Crystal; Space group; Functional; Highest mode slope [cm-1/GPa]; Highest mode Gruneisen parameter; Least Gruneisen parameter of modes from 50 cm-1; Bulk modulus [GPa]
Na3BeAlSi2O8; P2_12_12; r²SCAN; 5.0; 0.36; -0.5; 80
La4MnOS6; P6_3mc; r²SCAN; 7.2; 1.39; 0.36; 73
Mg2P2Se6; R-3; r²SCAN+rVV10; 3.1; 0.14; 0.1; 23
Y2Hf2O5S2; I4/mmm; r²SCAN; 7.6; 1.24; -2.63; 142
YZn3N3; P6_3/mmc; r²SCAN; 6.5; 1.63; -0.1; 156
YRu3Si2; P6/mmm; r²SCAN; 4.8; 2.12; -0.3; 192
In2Ir2O7; Fd-3m; r²SCAN; 4.8; 1.42; -0.11; 217
LaPt2Si2; P4/nmm; r²SCAN; 3.5; 1.54; 0.6; 152